Calculated properties

When a phosphorus substitutional on oxygen (P_O) (4-fold site) in monoclinic Ba₂TlNbO₆ (C2/m, #12) (1 in 24) is calculated with DFT (LDA), the cell spin magnetic moment is 1 μB and the max. atomic spin moment m_s is 0.682 μB.
When a cadmium substitutional on gallium (Cd_Ga) (site 1 of 2) in orthorhombic BaGa₄O₇ (Pmn2₁, #31) (1 in 16) is calculated with DFT (PBEsol), the cell spin magnetic moment is 1 μB and the max. atomic spin moment m_s is 0.292 μB.
We ran MS0 on a platinum substitutional on calcium (Pt_Ca) in K2NiF4-type Ca₂SiO₄ (I4/mmm, #139) (1 in 10) and found that its cell spin magnetic moment is 2 μB and its max. atomic spin moment m_s is 1.300 μB.
When Cd substituting for Ga (site 2 of 4) in delta-GaSe (P63mc) (12.5% Cd) is calculated with DFT (LDA) (remark: doubtful), the cell spin magnetic moment is 0.003 μB and the max. atomic spin moment m_s is 0.002 μB.
When Pt substituting for V in scheelite-type YVO4 (I41/a) (1 in 4) is calculated with MVS, the cell spin magnetic moment is 0.991 μB and the max. atomic spin moment m_s is 0.392 μB.
We ran r2SCAN+rVV10 on an oxygen substitutional on phosphorus (O_P) (site 3 of 4) in monoclinic In₅Ga₂P₄As₃ (Cm, #8) (1 in 12) (remark: doubtful: the moment doesn't fit the electron count, so bands are partly filled on this k-mesh) and found that its cell spin magnetic moment is 0.839 μB and its max. atomic spin moment m_s is 0.048 μB.
We ran DFT (PBEsol) on Ba substituting for K in KNaRu2O6 (C2/c) (1 in 4) (remark: not the ground state; doubtful: two programs disagree under PBEsol) and found that its cell spin magnetic moment is 5 μB.
We ran r2SCAN+D4 on a neutral aluminum vacancy (V_Al) (site 1 of 4) in monoclinic In₃Al₄P₂As₅ (Cm, #8) (42-atom cell) (remark: doubtful: the moment doesn't fit the electron count, so bands are partly filled on this k-mesh) and found that its cell spin magnetic moment is 0.778 μB and its max. atomic spin moment m_s is 0.209 μB.
When a tin substitutional on arsenic (Sn_As) in monoclinic As₂O₃ (C2, #5) (1 in 12) is calculated with DFT (LDA), the cell spin magnetic moment is 1 μB and the max. atomic spin moment m_s is 0.466 μB.
When a neutral iridium-on-germanium antisite (Ir_Ge) in half-Heusler NbIrGe (F4̄3m, #216) (48-atom cell) is calculated with DFT (r2SCAN), the cell spin magnetic moment is 1 μB and the max. atomic spin moment m_s is 0.388 μB.
When As substituting for Co in L10 CoPt (P4/mmm) (1 in 16) is calculated with r2SCAN+rVV10 (remark: doubtful), the cell spin magnetic moment is 36.78 μB.
We ran DFT (r2SCAN) on a neutral antimony vacancy (V_Sb) (site 6 of 7) in rhombohedral GaAl₆Sb₇ (R3m, #160) (42-atom cell) and found that its cell spin magnetic moment is 1 μB and its max. atomic spin moment m_s is 0.148 μB.